DFT results

We ran PBEsol on CaAl<sub>4</sub> (I4/mmm) and found that its logarithmic average phonon frequency ω<sub>log</sub> is 14.7 meV, its London penetration depth λ<sub>L</sub> in the clean limit is 50 nm, its clean-limit coherence length is 1345 nm and its twice the first moment of the Eliashberg function α²F(ω) is 210 meV².